Calculated properties

* adsorbed SiHI3 on Si–Ti-terminated C54-TiSi2(131) (lattice constants ordered a < b < c): r²SCAN+rVV10//rev-vdW-DF2 (remark: the same calculation in rev-vdW-DF2 missed its lab check; some starts fell apart, so it may be short-lived) adsorption energy, with more negative values meaning stronger binding -2.83 eV
* O vacancy with added 2 H near the interface of SiO2 on Si(001) (model 2), 0.2 Å from interface 1 on the amorphous SiO2 side: HSE06 hybrid DFT (remark: one site in one model; this method missed its lab check) isotropic hyperfine coupling constant A_iso of the 29Si nucleus with the most spin density, charge state +1 -223.1 MHz
* a-Al2O3 (7.2 OH/nm²), N atom (bonded to 2 C and Mo, and to Al of the surface) of intact adsorbed Mo(NtBu)2(NMe2)2, 0.45 nm⁻² coverage: HSE06 ΔSCF on r²SCAN+rVV10 geometries (remark: not checked against measurements; one small patch, and a learned potential made the glass; the surface is metastable, as it has a lower form; at best metastable, as a reacted form is lower; a bond of the surface opens) core-level N 1s binding-energy shift relative to N bonded to 2 C and Mo in gaseous Mo(NtBu)2(NMe2)2 0.97 eV
* gaseous Ir(C5Me5)(CO)2, name: dicarbonyl(pentamethylcyclopentadienyl)iridium: binary-encounter-Bethe (BEB) theory on G0W0 levels//ωB97X-D3(BJ) (remark: not checked against measurements) total EI cross section (50 eV) 37.2 Å², total EI cross section (70 eV) 39.4 Å², total EI cross section (100 eV) 38.4 Å², total EI cross section (200 eV) 30.7 Å², total EI cross section (500 eV) 18.2 Å², total EI cross section (1000 eV) 11.0 Å²
* perfect crystal of fcc Ir, ideal tension perpendicular to (331), 0 K, in-plane lattice held, zero shear strain, minimum-size cell with no slip freedom: RPBE (remark: not checked against measurements) theoretical strength σth (maximum normal stress in tension) 41.8 GPa
* elementary step *Al(CH3CH(CH2)CH3) → *Al + *CH3CH(CH2)CH3 on the Al termination of NiAl(100): r²SCAN+rVV10//rev-vdW-DF2 (remark: this method puts whole depositions too far uphill) energy of reaction with all species adsorbed separately -0.34 eV
* ZnTe (F-43m) with Al on 1.56% of the Zn sites (2.8×10²⁰ cm⁻³), periodic array of neutral dopants, at the undoped r2SCAN+rVV10 lattice, no spin-orbit coupling: LAK on r²SCAN geometries (remark: not checked against measurements) conduction band energy at the L point with respect to the CBM in the pristine host 0.255 eV, dopant-induced change in the L-valley offset from the conduction band edge -0.002 eV
* ferroelectric orthorhombic hafnium(IV) oxide, lanthanum atom occupying a hafnium lattice site next to a silicon atom occupying a hafnium lattice site, charge 0, spin 1/2, about C1 symmetry, nucleus: Hf with 7 O at 2.05 to 2.23 Å, 2.23 Å from the atom with the most spin: r²SCAN on HSE06 geometries (remark: a lower, rearranged state exists; the electron may be partly the host's own) site spin magnetisation (Voronoi-cell integration) -0.010 electrons
* tungsten silicide (WSi2) (space group I4/mmm, #139), W-site Si at a (110) planar stacking fault (SF), displacement vector 1/4[1-11]: r2SCAN meta-GGA Q_Bader(Si), far from the fault 0.03 e, ΔV_rel at a site remote from the fault plane 3.4 Å3
* clean p(2×2)-reconstructed Si0.5Ge0.5(100) surface with asymmetric dimers, Cl atom (in Cl3Ti; bonded to Ti, and to Si of the surface; one of 2 alike) of reacted TiCl4 (split into Cl3Ti (on Ge and Si) and Cl (on Si)), 0.82 nm⁻² coverage: HSE06 ΔSCF on r²SCAN+rVV10 geometries (remark: not checked against measurements; one random arrangement of the alloy; other products may be lower) Cl 2p3/2 BE shift (reference: Cl attached to Ti in TiCl4 vapor) -1.46 eV
* amorphous SiO2 with a surface OH density of 4.1 nm⁻², band of the Si-O stretch of OH bonded to Si (one mode per cell) at the reacting site after the step O-H* + SiMe3Cl → O-SiMe2Cl* + CH4, 1.5 nm² surface cell: r²SCAN+rVV10 (remark: one small patch, and a learned potential made the glass; the product may have lower forms) mean length of the bonds involved in the stretch 1.630 Å, interatomic force constant along the bond axis, from the Cartesian Hessian 25.8 eV/Å²
* amorphous indium gallium zinc oxide with an atomic ratio of In:Ga:Zn = 1:4:1, In atom (with a share of the trapped electrons; neighbours O at 2.07, 2.10, 2.11 and 2.21 Å; nearest metal Ga at 2.61 Å; 4.79 Å from the defect) at interstitial H (charge -1; as a hydroxyl; nearest metals Ga at 2.5 Å, Ga at 2.6 Å, In at 2.8 Å, Ga at 2.8 Å and Ga at 3.6 Å): LAK on r²SCAN geometries (remark: such values missed their lab check, which had only other elements; a learned potential made the glass; metals trap two of the electrons, and in HSE06 such forms are almost never as stable as charge +1) ¹¹⁵In quadrupolar coupling constant C_Q 257 MHz, asymmetry parameter of the nuclear quadrupole interaction 0.54
* a-In-Zn-O (cation ratio In:Zn = 2:1), O atom (neighbours Zn at 1.92 Å (which has 3 O), In at 2.06 Å (6 O), In at 2.09 Å (4 O); 2.63 Å from the defect) at an O vacancy (charge +2; the missing O was bonded to 3 In; nearest metals In at 2.4 Å, In at 2.5 Å, Zn at 2.8 Å, In at 3.2 Å and In at 3.4 Å): r²SCAN ΔSCF (remark: not checked against measurements; a learned potential made the glass; without the cell's charged background, about 0.2 eV higher per unit of positive charge) XPS chemical shift ΔEb of the O 1s level relative to its mean in the defect-free film 0.42 eV
* zirconium(IV) silicate (ZrSiO4) (space group I41/amd, #141), fluorine atom occupying an oxygen lattice site next to a silicon vacancy, charge 0, spin 1/2, about Cs symmetry, nucleus: Zr with 8 O at 2.14 to 2.20 Å, 2.16 Å from the atom with the most spin: DD-PBE0 on HSE06 geometries (remark: the isotropic part is numerically unsure by about 3 MHz; the isotropic part lacks core polarization) ⁹¹Zr Fermi contact term A_iso 3.94 MHz
* N-atom adlayer on NiSi2(111) (Si-terminated), nitrogen coverage 5.9 nm⁻²: rev-vdW-DF2 (remark: this method missed its lab check on pure metals; the layer reconstructs the surface, and other reconstructions may be lower) average adsorption energy per N atom relative to NH3(g) − 3/2 H2(g), negative if exothermic 0.96 eV
* Al2O3 on In3GaZn2O8 (both amorphous), O atom (bonded to 1 Zn at 1.88 Å, 1 Ga at 1.92 Å and 1 In at 2.05 Å; 1.7 Å from the defect's centre; 5.9 Å into the amorphous In3GaZn2O8 from the interface) at an O vacancy (charge +2; 6.8 Å into the amorphous In3GaZn2O8 from the interface) in a stack: HSE06 hybrid DFT (remark: one small model of the interface; includes a wider rearrangement of the stack; an unsure alignment) q_IAO(O) in the ground state -0.97 e